r2SCAN run on monoclinic FeGe, (31-1) surface finished: surface energy = 1.38 J/m2
r2SCAN+rVV10 run on monoclinic InCdAgS3 (space group Cc, monoclinic), (11-1) surface finished: surface energy = 0.60 J/m2